Calculations on BeHg3S4 (I-42m) with PBEsol yield a minimum optical phonon frequency ω_min at the Γ point (imaginary modes negative) of 29.64 cm^-1. Calculations on Sr4B2O6BrCl (P3m1) with MACE-MPA-0+D3(BJ) (machine-learned potential) yield a minimum optical phonon frequency ω_min at the Γ point (imaginary modes negative) of 63.46 cm^-1. Calculations on CaY2AlO (P4/mmm) with PBEsol yield a minimum optical phonon frequency ω_min at the Γ point (imaginary modes negative) of 131.1 cm^-1, a phonon-induced electrical resistivity parallel to the basal plane at 300 K of 21.98 micro-ohm cm, a c-axis ρ_e-ph at 300 K of 31.56 micro-ohm cm, an e-ph coupling constant of 0.193 and an electron mean free path at 300 K of 10.14 nm. With SevenNet-0 (machine-learned potential), we obtain for stannite-type CuMn2InSe4 (I-42m) (ε_biax = -1.5% in the (001) plane) a minimum optical phonon frequency ω_min at the Γ point (imaginary modes negative) of 51.35 cm^-1. With PBEsol, we obtain for CaAuZn3 (I4mm) a minimum optical phonon frequency ω_min at the Γ point (imaginary modes negative) of 69.69 cm^-1, a phonon-induced electrical resistivity parallel to the basal plane at 300 K of 13.07 micro-ohm cm, a c-axis ρ_e-ph at 300 K of 17.63 micro-ohm cm, an e-ph coupling constant of 0.527 and an electron mean free path at 300 K of 7.444 nm. Calculations on TlHfS2Cl (P21/m) (+1.5% axial strain in the [010] direction) with r2SCAN yield a minimum optical phonon frequency ω_min at the Γ point (imaginary modes negative) of 26.26 cm^-1, a direction-averaged optical dielectric constant of 5.853 and a n_∞ (orientational average) of 2.419. Calculations on BaMgNF (P4/nmm) with PET-MAD-S 1.6+D3(BJ) (machine-learned potential) yield a minimum optical phonon frequency ω_min at the Γ point (imaginary modes negative) of 65.43 cm^-1. Calculations on Lu2S (P63mc) with HSE06 yield a minimum optical phonon frequency ω_min at the Γ point (imaginary modes negative) of 38.12 cm^-1. With PBEsol, we obtain for K2NaInI4 (P2/m) (-0.75% axial strain in the [010] direction) a minimum optical phonon frequency ω_min at the Γ point (imaginary modes negative) of 25.77 cm^-1, a direction-averaged optical dielectric constant of 3.843 and a n_∞ (orientational average) of 1.960. With r2SCAN, we obtain for MgCd3S4 (P-4m2) a minimum optical phonon frequency ω_min at the Γ point (imaginary modes negative) of 48.58 cm^-1, an average lattice thermal conductivity at 300 K of 8.999 W m⁻¹ K⁻¹, a phonon thermal conductivity perpendicular to the c-axis at 300 K of 9.806 W m⁻¹ K⁻¹ and an average lattice thermal conductivity of the isotopically pure crystal at 300 K of 9.272 W m⁻¹ K⁻¹. Calculations on MgAl2Se4 (I-42m) ((001) in-plane biaxial strain of +3%, no out-of-plane cell relaxation) with LDA yield a minimum optical phonon frequency ω_min at the Γ point (imaginary modes negative) of 89.43 cm^-1, a direction-averaged optical dielectric constant of 5.732, a n_∞ (orientational average) of 2.394 and a refractive index difference n_e − n_o of -0.091. Calculations on TiAuIn2 (P4/mmm) (-3.6% axial strain in the [001] direction) with optB88-vdW yield a minimum optical phonon frequency ω_min at the Γ point (imaginary modes negative) of 47.66 cm^-1.